Calculated properties

- hydrogenated amorphous carbon (a-C:H) with 36% H (modelled as C96H54), one H2O molecule, at one cell's bottleneck, in a ring of 21 C atoms, centred 1.31 Å from the nearest atom of the undisturbed glass, closest contact H to C 1.73 Å: r2SCAN+rVV10 (remark: the glass is a bond-switching model; for the intact gas, which may also react with the glass) hop length 4.3 angstrom, largest net atomic displacement in the glass network on barrier crossing 0.2 angstrom, single-hop migration barrier from the shallower site (coarser settings) 1.13 eV, energy barrier for that single jump from its lower-energy side at coarser settings 1.40 eV
- amorphous SiO2 with one OH group per six Si atoms (Si36O75H6 model), one Kr atom, at one supercell's bottleneck, with a closest Kr–H contact of 2.74 Å and its centre 0.87 Å from the nearest atom of the empty host: r2SCAN+rVV10 (remark: the glass is a bond-switching model) hop length 5.8 angstrom, largest net atomic displacement in the glass network on barrier crossing 1.1 angstrom, single-hop migration barrier from the shallower site (coarser settings) 0.52 eV, energy barrier for that single jump from its lower-energy side at coarser settings 1.12 eV